{"formula": "alpha-quartz silicon(IV) oxide", "sg": "P3_221, no. 154", "case": "carbon–copper complex (C_O–Cu_i), spin magnetic moments of 1 and 0 μB in charge states -2 and -3, respectively, metastable in charge state -3", "xc": "DFT-r2SCAN", "remark": "one charge is never the lowest (negative U); an unsure charge correction; such values missed their lab check", "Franck–Condon shift dFC in charge state -2, from the geometry of charge state -3 [eV]": 1.49, "Huang–Rhys factor in charge state -2, starting from the geometry of charge state -3": 64, "effective mode energy in charge state -2, one-dimensional -2/-3 configuration coordinate [meV]": 19, "Franck–Condon shift dFC in charge state -3, from the geometry of charge state -2 [eV]": 1.74, "Huang–Rhys factor in charge state -3, starting from the geometry of charge state -2": 63, "effective mode energy in charge state -3, one-dimensional -2/-3 configuration coordinate [meV]": 23}
{"formula": "aluminium nitride", "case": "interstitial nitrogen (N_i), spin state with total moment 1 μB for defect charge -2 and 0 μB for defect charge -3", "xc": "DFT-HSE06", "remark": "one charge is never the lowest (negative U); such values missed their lab check", "Franck–Condon shift dFC in charge state -2, from the geometry of charge state -3 [eV]": 1.38, "Huang–Rhys factor in charge state -2, starting from the geometry of charge state -3": 25, "effective mode energy in charge state -2, one-dimensional -2/-3 configuration coordinate [meV]": 52, "Franck–Condon shift dFC in charge state -3, from the geometry of charge state -2 [eV]": 1.76, "Huang–Rhys factor in charge state -3, starting from the geometry of charge state -2": 26, "effective mode energy in charge state -3, one-dimensional -2/-3 configuration coordinate [meV]": 64}
{"formula": "elemental silicon", "case": "gold–gallium complex (Au_Si–Ga_Si), spin state with total moment 2 μB for defect charge 0 and 1 μB for defect charge -1", "xc": "DFT-r2SCAN", "remark": "the spin is unsure; such values missed their lab check", "Franck–Condon shift dFC in charge state 0, from the geometry of charge state -1 [eV]": 0.12, "Huang–Rhys factor in charge state 0, starting from the geometry of charge state -1": 8.1, "effective mode energy in charge state 0, one-dimensional 0/-1 configuration coordinate [meV]": 15, "Franck–Condon shift dFC in charge state -1, from the geometry of charge state 0 [eV]": 0.09, "Huang–Rhys factor in charge state -1, starting from the geometry of charge state 0": 6.5, "effective mode energy in charge state -1, one-dimensional 0/-1 configuration coordinate [meV]": 15}
{"formula": "beta-gallium sesquioxide", "sg": "C2/m, no. 12", "case": "strontium atom occupying a gallium lattice site (Sr_Ga), 6-fold O-coordinated Ga site, mean distance 2.00 Å, total magnetic moment 1 μB for q = +2 and 2 μB for q = +1", "xc": "DFT-r2SCAN", "remark": "the same atoms are lower as another defect; the spin is unsure; may be a broken-symmetry spin state; one charge would lose its carrier to a band; from an extrapolated curve; such values missed their lab check", "Franck–Condon shift dFC in charge state +2, from the geometry of charge state +1 [eV]": 0.56, "Huang–Rhys factor in charge state +2, starting from the geometry of charge state +1": 13}
{"formula": "α-beryllium monoxide", "case": "lithium atom occupying a beryllium lattice site (Li_Be), spin state with total moment 1 μB for defect charge 0 and 0 μB for defect charge -1", "xc": "DFT-HSE06", "remark": "from an extrapolated curve; such values missed their lab check", "Franck–Condon shift dFC in charge state 0, from the geometry of charge state -1 [eV]": 1.00, "Huang–Rhys factor in charge state 0, starting from the geometry of charge state -1": 11}
{"formula": "α-Al2O3", "sg": "R-3c", "case": "C on O's site, net spin 1 μB at charge -1 and 0 μB at charge -2, in a metastable form at charge -1", "xc": "DD-r²SCAN", "remark": "such values missed their lab check", "Franck–Condon shift dFC in charge state -1, from the geometry of charge state -2 [eV]": 1.48, "Huang–Rhys factor in charge state -1, starting from the geometry of charge state -2": 22, "effective mode energy in charge state -1, one-dimensional -1/-2 configuration coordinate [meV]": 59, "Franck–Condon shift dFC in charge state -2, from the geometry of charge state -1 [eV]": 1.50, "Huang–Rhys factor in charge state -2, starting from the geometry of charge state -1": 22, "effective mode energy in charge state -2, one-dimensional -1/-2 configuration coordinate [meV]": 60}
{"formula": "monoclinic zirconium(IV) oxide", "case": "technetium atom occupying a zirconium lattice site (Tc_Zr), spin state with total moment 1 μB for defect charge -4 and 0 μB for defect charge -5", "xc": "HISS", "remark": "one charge is never the lowest (negative U); such values missed their lab check", "Franck–Condon shift dFC in charge state -4, from the geometry of charge state -5 [eV]": 0.90, "Huang–Rhys factor in charge state -4, starting from the geometry of charge state -5": 20, "effective mode energy in charge state -4, one-dimensional -4/-5 configuration coordinate [meV]": 37, "Franck–Condon shift dFC in charge state -5, from the geometry of charge state -4 [eV]": 0.85, "Huang–Rhys factor in charge state -5, starting from the geometry of charge state -4": 19, "effective mode energy in charge state -5, one-dimensional -4/-5 configuration coordinate [meV]": 37}
{"formula": "4H-carborundum", "sg": "P6_3mc, no. 186", "case": "magnesium–phosphorus complex (Mg_Si–P_C), on the quasi-cubic site of C and the quasi-cubic site of Si, net spin 1 μB at charge 0 and 0 μB at charge -1", "xc": "DFT-r2SCAN", "remark": "such values missed their lab check", "Franck–Condon shift dFC in charge state 0, from the geometry of charge state -1 [eV]": 0.21, "Huang–Rhys factor in charge state 0, starting from the geometry of charge state -1": 3.1, "effective mode energy in charge state 0, one-dimensional 0/-1 configuration coordinate [meV]": 50, "Franck–Condon shift dFC in charge state -1, from the geometry of charge state 0 [eV]": 0.33, "Huang–Rhys factor in charge state -1, starting from the geometry of charge state 0": 4.6, "effective mode energy in charge state -1, one-dimensional 0/-1 configuration coordinate [meV]": 61}
{"formula": "HfZrO4", "sg": "Pc", "case": "interstitial N, net spin 1 μB at charge +4 and 0 μB at charge +3, in a metastable form at charge +4", "xc": "DFT-HSE06", "remark": "one charge is never the lowest (negative U); from an extrapolated curve; such values missed their lab check", "Franck–Condon shift dFC in charge state +4, from the geometry of charge state +3 [eV]": 1.09, "Huang–Rhys factor in charge state +4, starting from the geometry of charge state +3": 35}
{"formula": "cubic diindium trioxide", "case": "rhodium atom occupying an indium lattice site (Rh_In), 6-fold O-coordinated In site, mean distance 2.18 Å, total magnetic moment 2 μB for q = +2 and 1 μB for q = +1", "xc": "HISS", "remark": "such values missed their lab check", "Franck–Condon shift dFC in charge state +2, from the geometry of charge state +1 [eV]": 0.82, "Huang–Rhys factor in charge state +2, starting from the geometry of charge state +1": 20, "effective mode energy in charge state +2, one-dimensional +2/+1 configuration coordinate [meV]": 36, "Franck–Condon shift dFC in charge state +1, from the geometry of charge state +2 [eV]": 1.01, "Huang–Rhys factor in charge state +1, starting from the geometry of charge state +2": 24, "effective mode energy in charge state +1, one-dimensional +2/+1 configuration coordinate [meV]": 37}
{"formula": "wurtzite GaN", "sg": "P63mc", "case": "P on N's site next to interstitial F, net spin 0 μB at charge +3 and 1 μB at charge +2, in a metastable form at charge +3", "xc": "DFT-HSE06", "remark": "it has rearranged away from the named sites; one charge is never the lowest (negative U); such values missed their lab check", "Franck–Condon shift dFC in charge state +3, from the geometry of charge state +2 [eV]": 0.55, "Huang–Rhys factor in charge state +3, starting from the geometry of charge state +2": 21, "effective mode energy in charge state +3, one-dimensional +3/+2 configuration coordinate [meV]": 21, "Franck–Condon shift dFC in charge state +2, from the geometry of charge state +3 [eV]": 0.71, "Huang–Rhys factor in charge state +2, starting from the geometry of charge state +3": 24, "effective mode energy in charge state +2, one-dimensional +3/+2 configuration coordinate [meV]": 25}
{"formula": "diamond (carbon)", "case": "magnesium–vacancy pair (Mg_C–V_C), spin state with total moment 3 μB for defect charge -1 and 2 μB for defect charge -2", "xc": "DFT-HSE06", "remark": "the spin is unsure; such values missed their lab check", "Franck–Condon shift dFC in charge state -1, from the geometry of charge state -2 [eV]": 0.11, "Huang–Rhys factor in charge state -1, starting from the geometry of charge state -2": 1.5, "effective mode energy in charge state -1, one-dimensional -1/-2 configuration coordinate [meV]": 75, "Franck–Condon shift dFC in charge state -2, from the geometry of charge state -1 [eV]": 0.11, "Huang–Rhys factor in charge state -2, starting from the geometry of charge state -1": 1.4, "effective mode energy in charge state -2, one-dimensional -1/-2 configuration coordinate [meV]": 74}
{"formula": "beta-trisilicon tetranitride", "case": "oxygen–hydrogen complex (O_N–H_i), N site with Si coordination number 3 and average bond distance 1.74 Å, supercell moment 1 μB for charge -1, 0 μB for charge -2, metastable atomic arrangement for charge -1", "xc": "DFT-r2SCAN", "remark": "one charge is never the lowest (negative U); it has rearranged away from the named sites; the pair isn't bound at some charges; such values missed their lab check", "Franck–Condon shift dFC in charge state -1, from the geometry of charge state -2 [eV]": 1.77, "Franck–Condon shift dFC in charge state -2, from the geometry of charge state -1 [eV]": 1.94}
{"formula": "zinc-blende GaAs", "sg": "F-43m", "case": "C on As's site next to a vacancy of As, net spin 1 μB at charge +1 and 0 μB at charge 0", "xc": "DFT-r2SCAN", "remark": "one charge is never the lowest (negative U); one charge would lose its carrier to a band; from an extrapolated curve; such values missed their lab check", "Franck–Condon shift dFC in charge state +1, from the geometry of charge state 0 [eV]": 0.61}
{"formula": "rutile germanium(IV) oxide", "case": "cadmium atom occupying a germanium lattice site (Cd_Ge), spin state with total moment 1 μB for defect charge -1 and 0 μB for defect charge -2", "xc": "DD-r²SCAN", "remark": "such values missed their lab check", "Franck–Condon shift dFC in charge state -1, from the geometry of charge state -2 [eV]": 0.76, "Huang–Rhys factor in charge state -1, starting from the geometry of charge state -2": 11, "effective mode energy in charge state -1, one-dimensional -1/-2 configuration coordinate [meV]": 62, "Franck–Condon shift dFC in charge state -2, from the geometry of charge state -1 [eV]": 0.82, "Huang–Rhys factor in charge state -2, starting from the geometry of charge state -1": 11, "effective mode energy in charge state -2, one-dimensional -1/-2 configuration coordinate [meV]": 65}
{"formula": "monoclinic hafnium(IV) oxide", "case": "strontium–vacancy complex (Sr_Hf–V_O), 3-fold Hf-coordinated O site, mean distance 2.08 Å, total magnetic moment 1 μB for q = +1 and 0 μB for q = 0", "xc": "DFT-r2SCAN", "remark": "one charge is never the lowest (negative U); one charge would lose its carrier to a band; from an extrapolated curve; such values missed their lab check", "Franck–Condon shift dFC in charge state +1, from the geometry of charge state 0 [eV]": 0.74, "Huang–Rhys factor in charge state +1, starting from the geometry of charge state 0": 27}
{"formula": "antiferrodistortive strontium titanium trioxide", "case": "nickel atom occupying a titanium lattice site (Ni_Ti), spin state with total moment 0 μB for defect charge 0 and 1 μB for defect charge -1", "xc": "DD-r²SCAN", "remark": "one charge is never the lowest (negative U); depends on the cell's size; may include a distortion of the host itself; such values missed their lab check", "Franck–Condon shift dFC in charge state 0, from the geometry of charge state -1 [eV]": 1.14, "Huang–Rhys factor in charge state 0, starting from the geometry of charge state -1": 32, "effective mode energy in charge state 0, one-dimensional 0/-1 configuration coordinate [meV]": 30, "Franck–Condon shift dFC in charge state -1, from the geometry of charge state 0 [eV]": 1.28, "Huang–Rhys factor in charge state -1, starting from the geometry of charge state 0": 32, "effective mode energy in charge state -1, one-dimensional 0/-1 configuration coordinate [meV]": 34}
{"formula": "rutile TiO2", "sg": "P42/mnm", "case": "Rh on Ti's site, net spin 3 μB at charge +2 and 2 μB at charge +1", "xc": "DD-r²SCAN", "remark": "depends on the cell's size; from an extrapolated curve; such values missed their lab check", "Franck–Condon shift dFC in charge state +2, from the geometry of charge state +1 [eV]": 0.92, "Huang–Rhys factor in charge state +2, starting from the geometry of charge state +1": 26}
{"formula": "h-BN", "sg": "P63/mmc", "case": "C on B's site, net spin 0 μB at charge +1 and 1 μB at charge 0", "xc": "DFT-r2SCAN", "remark": "such values missed their lab check", "Franck–Condon shift dFC in charge state +1, from the geometry of charge state 0 [eV]": 0.57, "Huang–Rhys factor in charge state +1, starting from the geometry of charge state 0": 5.2, "effective mode energy in charge state +1, one-dimensional +1/0 configuration coordinate [meV]": 97, "Franck–Condon shift dFC in charge state 0, from the geometry of charge state +1 [eV]": 0.41, "Huang–Rhys factor in charge state 0, starting from the geometry of charge state +1": 4.2, "effective mode energy in charge state 0, one-dimensional +1/0 configuration coordinate [meV]": 80}